Calculated properties

HSE06 hybrid DFT run on Sr3ZnO4 in Amm2, no. 38 finished: lowest photon energy hν with α ≥ 10 μm⁻¹ = 4.433 eV, power reflection coefficient at 589 nm = 7.877 %, n at 589 nm = 1.780, optical extinction coefficient at a wavelength of 589 nm = 0.000, n at 193 nm = 2.085, optical extinction coefficient at a wavelength of 193 nm = 0.322
rev-vdW-DF2 run on Mg2Ge3ZnO6 in Pm, no. 6, on the lattice of Mg2Sn3ZnO6 finished: lowest photon energy hν with α ≥ 10 μm⁻¹ = 2.545 eV, power reflection coefficient at 589 nm = 19.45 %, n at 589 nm = 2.570, optical extinction coefficient at a wavelength of 589 nm = 0.135, n at 193 nm = 1.823, optical extinction coefficient at a wavelength of 193 nm = 1.214